Computed values

We ran r2SCAN+rVV10 on one Ne atom in a-ZnSnO3 (static, min.-energy site, 1 cell, d(center–nearest atom) = 2.23 Å in pristine glass, min. contact d(Ne···O) = 2.47 Å) (remark: a learned potential made the glass; a lower site may be missing) and found that its Bader atomic charge Q(Ne) is -0.06 e, its largest atomic displacement u_max (glass atoms only) is 0.26 Å and its glass-network distortion energy ΔE_dist is 0.15 eV.